First-principles data

With HSE06 ΔSCF on r2SCAN geometries, we obtain for the C_{O}-Al_{Si} complex in α-quartz SiO₂ (space group P3₂21) (charge +1, atom: O with 1 C at 1.29 Å and 1 Si at 1.74 Å, 1.3 Å from the defect) (remark: such values missed their lab check) an EB(O 1s) − EB(O 1s, perfect crystal) of 2.88 eV. Calculations on an O atom (bonded to 2 Al at 1.77 to 1.90 Å and 1 Ga at 1.86 Å; 0.4 Å into the amorphous Al2O3 from the interface) in a stack of a-Al₂O₃ on a-InGaZn₄O₇ with r2SCAN ΔSCF on HSE06 geometries (remark: atoms' shifts narrowly missed their lab check; one small model of the interface; includes this model's interface dipole) yield an O 1s chemical shift from the average binding energy in the bulk-like region of the amorphous InGaZn₄O₇ of 1.23 eV.